DFT results

[PW6B95-D3(BJ)//ωB97X-D3(BJ)] product complex (PC) for the abstraction VOCl3(g) + SiCl3(g) → VOCl2(g) + SiCl4(g), doublet (remark: not checked against measurements): H_rel (298 K, separated reactants as zero) = -196.2 kJ/mol
[PW6B95-D3(BJ)//ωB97X-D3(BJ)] intermediate of the proton-transfer (protolysis) reaction Ta(OH)3Cl2 + H2O → Ta(OH)4Cl + HCl in the gas phase, singlet, whose only reacting bonds are the old H-O and the new Ta-O, off the path (remark: not checked against measurements): H_rel (298 K, separated reactants as zero) = 2.5 kJ/mol
[r2SCAN-D4//ωB97X-D3(BJ)] the product complex of the gas-phase protolysis TaH2(CH3O)Cp2 + CH3OH → TaH(CH3O)2Cp2 + H2, singlet (remark: not checked against measurements): H_rel (298 K, separated reactants as zero) = -64.5 kJ/mol
[PW6B95-D3(BJ)//ωB97X-D3(BJ)] product complex of the gas-phase ligand exchange Cu(acac)2 + Si2H6 → CuH(acac) + CH3C(O)CHC(CH3)OSiH2SiH3, doublet; acac: acetylacetonate (remark: not checked against measurements): H_rel (298 K, separated reactants as zero) = 54.9 kJ/mol
[PBE0-D3(BJ)//ωB97X-D3(BJ)] reactant complex of the gas-phase abstraction Rh(Me-amd)(CO)2 + Cl → Rh(CH3NC(CH3)NCH2)(CO)2 + HCl, doublet; Me-amd: N,N'-dimethylacetamidinate (remark: not checked against measurements): H_rel (298 K, separated reactants as zero) = -177.3 kJ/mol
[PW6B95-D3(BJ)//ωB97X-D3(BJ)] reactant complex of the gas-phase insertion TaH3Cp2 + GeH2 → TaH2(GeH3)Cp2, singlet (remark: not checked against measurements): H_rel (298 K, separated reactants as zero) = -100.4 kJ/mol
[ωB97M-V//ωB97X-D3(BJ)] product complex of the gas-phase ligand exchange Rh(C2H4)2(acac) + GeH4 → RhH(C2H4)2 + GeH3OC(CH3)(CHC(CH3)(O)), singlet; acac: acetylacetonate (remark: not checked against measurements): H_rel (298 K, separated reactants as zero) = 70.4 kJ/mol
[r2SCAN-D4//ωB97X-D3(BJ)] reactant complex (RC) of the protolysis RhCl2F(g) + HF(g) → RhClF2(g) + HCl(g), triplet (remark: not checked against measurements): H_rel (298 K, separated reactants as zero) = -48.4 kJ/mol